MoO$_2$Cl$_2$ + SiF$_2$ → MoO$_2$(SiClF$_2$)Cl (insertion, gas phase) was studied in transition-state theory with Eckart tunneling on CCSD(T)//ωB97X-D3(BJ) (remark: the same calculation in ωB97M-V missed its lab check on rates; a lower saddle may exist; may be far slower at low pressure; its basis overbinds saddles with such heavy atoms, so the barrier is probably too low), where its log10 of the high-pressure-limit rate constant (cm³ molecule⁻¹ s⁻¹) at 100 °C equals -15.4, its log10 of the high-pressure-limit rate constant (cm³ molecule⁻¹ s⁻¹) at 200 °C equals -15.2, its log10 of the high-pressure-limit rate constant (cm³ molecule⁻¹ s⁻¹) at 300 °C equals -15.1 and its log10 of the high-pressure-limit rate constant (cm³ molecule⁻¹ s⁻¹) at 400 °C equals -15.0. the ALD surface step MoO$_2$Br$_2$* + Zn* → MoO$_2$Br* + ZnBr* on Mo(110) with 14.3 nm⁻² of preadsorbed Zn (1.12 nm² cell) was studied in rev-vdW-DF2 (remark: this method missed its lab check on clean surfaces' barriers; the barrier may be too low, as DFT didn't follow the whole path; DFT didn't follow the whole path), where its E$_a$ relative to separately adsorbed reactants equals 0.38 eV.